DFT results

DFT-PBEsol run on Al diffusion along the Σ13 (431)[-111] symmetric tilt grain boundary in fcc Cu (remark: the same calculation in r2SCAN missed its lab check; may depend on the cell's width) finished: migration energy of the Al interstitial or interstitialcy along [-111] = 1.56 eV, migration energy of the Al interstitial or interstitialcy along [2-57] = 1.56 eV
RPBE run on interfacial diffusion of Al at the Cu(111)/Ti(0001) coincidence interface, 4:3 surface cells in registry, relative rotation 30°, titanium strained by -0.6% and -0.6% (remark: the same calculation in r2SCAN missed its lab check; an idealized interface; may depend on the cell's width) finished: migration energy of the Al interstitial or interstitialcy along [-101] = 0.90 eV, migration energy of the Al interstitial or interstitialcy along [1-21] = 0.90 eV